Calculated properties

[r2SCAN+rVV10] initially bare anatase TiO2(101), after adsorbing 7.8 HCl per nm², 1.16 nm² cell (remark: a rebuilt layer, which a real surface needn't reach; from a provisional projection): mean Cl-Ti ICOHP (added Cl bonded to 1 Ti) = -4.22 eV, mean Cl-Ti bond order ICOBI (added Cl bonded to 1 Ti) = 0.86